Computed values

Task: estimate the r2SCAN+rVV10 result for the point defect Be_Ge in triclinic Ge₄SeS₃ (P1̄, no. 2) (ordered alloy, Wyckoff position 2i, coordinated by 3 S at an average distance of 2.44 Å).
Answer: distance from the Be atom to its nearest neighbour, S (charge 0) 2.02 Å, displacement of the Be atom from the lattice site (charge 0) 0.96 Å, distance from the Be atom to its nearest neighbour, S (charge -2) 2.11 Å and displacement of the Be atom from the lattice site (charge -2) 0.47 Å